Calculated properties

PET-OMat-S (machine-learned potential) gives CoCu8 in I4/mmm an incompressibility of 147 GPa.
mBEEF predicts that C7H8N4Te in P21 (-1% (010) biaxial strain) (remark: doubtful) has an electron effective mass of 5.40 m_0.
DFT-LDA predicts that NaAu3HfTe4 in P-43m has an electron effective mass of 0.11 m_0.
r2SCAN+rVV10 gives C6H12N2PdS4 in P-1 (-3% biaxial strain in the (100) plane, other dimensions held) a hole eff. mass (directional harmonic avg.) of 2.245 m_0, a strain energy per atom of 2.942 meV/atom and an average in-plane normal stress (+ tensile, − compressive) of -1.645 GPa.
r²SCAN gives CaInF6 in Fm-3m (+3% biaxial strain in the (001) plane, other dimensions held) (remark: doubtful: the average over energy may be far from the value at the Fermi level itself, and can even change the other way) a near-Fermi-level density of states (DOS, window half-width ≈ 0.2 eV) of 1.811 states/eV per atom.
DFT-LDA gives SnSeTe in C2/m (+1% biaxial strain in the (100) plane, other dimensions held) (remark: doubtful: the average over energy may be far from the value at the Fermi level itself, and can even change the other way) a near-Fermi-level density of states (DOS, window half-width ≈ 0.2 eV) of 0.428 states/eV per atom.
PET-MAD-S 1.6 (machine-learned potential) gives chalcopyrite zinc tin diphosphide in I-42d a volume per atom of 22.7 Å3/atom.
SevenNet-0+D3(BJ) (machine-learned potential) gives NaLiZnTe2 in P3m1 a Hill shear modulus of 11.65 GPa, a VRH-averaged elastic modulus E of 30.83 GPa, a second-order elastic constant C11 of 52.14 GPa, a second-order elastic constant C12 of 24.83 GPa, a second-order elastic constant C13 of 18.41 GPa and a second-order elastic constant C33 of 38.57 GPa.
MACE-MPA-0 (machine-learned potential) gives Nb2NiCo3 in R-3m an incompressibility of 235 GPa.
RPA@r2SCAN predicts that PbHfN2O8 in P-3 has a formation energy of -0.93 eV atom⁻¹.
rev-vdW-DF2 gives Hf4WSe6Te4 in P3m1 a volume per atom of 25.8 Å3/atom.
GGA-PBEsol gives Cd4ZnO5 in R3m a formation energy of -1.07 eV atom⁻¹.